Cd2GeSiAs4 [I-4] / r2SCAN+rVV10 / net magnetization 0.00 μ_B/atom
Bi3InO6 [Cmc2_1] / HSE06 / net magnetization 0.00 μ_B/atom
CuAlSnS4 [P4122] / r2SCAN+rVV10 / net magnetization 0.00 μ_B/atom
alpha-SnWO4 / r2SCAN+rVV10 / net magnetization 0.00 μ_B/atom
BSe [R-3m] / rev-vdW-DF2 / net magnetization 0.00 μ_B/atom
Sr3AgO4 [Pm-3m] / r2SCAN / net magnetization 0.00 μ_B/atom
Sr16Cu7NiO28 [P1] / r2SCAN+U (remark: the magnetic order is undecided) / net magnetization 0.02 μ_B/atom
Na2AgIn3 [Pmm2] / r2SCAN+rVV10 / net magnetization 0.00 μ_B/atom
Fe7Ir [P-6m2] / r2SCAN / net magnetization 2.55 μ_B/atom
NiAl8Si7O28 [P1] / r2SCAN (remark: the magnetic order is undecided) / net magnetization 0.09 μ_B/atom
CuIn32As7P24 [Cmm2] / r2SCAN+rVV10 / net magnetization 0.00 μ_B/atom
SrSb2 [C2/m] / r2SCAN+rVV10 / net magnetization 0.00 μ_B/atom
Ca3Al8RhO16 [Cm] / r2SCAN (remark: the magnetic order is undecided) / net magnetization 0.11 μ_B/atom
Ta3Ru3Pt2 [Pmmm] / r2SCAN / net magnetization 0.00 μ_B/atom
Zr8C3N4 [C2/m] / r2SCAN / net magnetization 0.00 μ_B/atom
Gd3AlO [Pm-3m] / r2SCAN / net magnetization 0.00 μ_B/atom
Bi2Mg4O9 [P-3c1] / r2SCAN / net magnetization 0.00 μ_B/atom
Ba5Bi2O2 [P4/mmm] / r2SCAN / net magnetization 0.00 μ_B/atom
Mn2Fe7 [P-3m1] / r2SCAN / net magnetization 2.91 μ_B/atom
BaTa6O16 [Cm] / r2SCAN / net magnetization 0.00 μ_B/atom
Bi7Ga16TaS32 [I4] / r2SCANh (remark: the magnetic order is undecided) / net magnetization 0.04 μ_B/atom
Ag16Be8SnSi7Te32 [I-4] / HSEsol / net magnetization 0.00 μ_B/atom
Cu16MnFe7Sn8Se32 [I-42m] / r2SCAN / net magnetization 0.00 μ_B/atom
MnNb2Te6 [C2/m] / r2SCAN+rVV10 / net magnetization 0.00 μ_B/atom
GaSiS [R-3m] / HSE06 / net magnetization 0.00 μ_B/atom
Ba7LuTa16O48 [Cm] / B3LYP (remark: the magnetic order is undecided) / net magnetization 0.01 μ_B/atom
ReFeSi [P3m1] / r2SCAN / net magnetization 0.00 μ_B/atom
Nb5Mo [P4/mmm] / r2SCAN / net magnetization 0.00 μ_B/atom
MgSnN2 [Pna21] / r2SCANh / net magnetization 0.00 μ_B/atom
Hg4TeSe3 [Pmn2_1] / r2SCAN / net magnetization 0.00 μ_B/atom
TlAg16Ga7B8Se32 [I-4] / HSE06 / net magnetization 0.00 μ_B/atom
ZnBe2S3 [Cc] / r2SCAN / net magnetization 0.00 μ_B/atom